{"compound": "triclinic C22H14F2", "space_group": "P-1", "method": "r²SCAN+rVV10 shifted to the HSE06 gap", "photon energy hν at the 1 per micron onset of direct absorption [eV]": 3.85, "calculated energy difference ΔE (absorption onset minus band gap) [eV]": 0.07, "photon energy hν at the 10 per micron onset of direct absorption [eV]": 3.87, "coefficient of direct absorption for 589 nm light [per μm]": 0.00, "maximum theoretical PV efficiency for a 0.5-micrometer-thick absorber (direct absorption only) [%]": 0.2}
{"compound": "Rh2AuIn4", "space_group": "R-3m", "method": "r2SCAN", "CIE 1976 lightness": 83, "color coordinate a*": -3, "CIELAB yellow-blue coordinate b*": 6, "C* value in CIELAB color space": 7}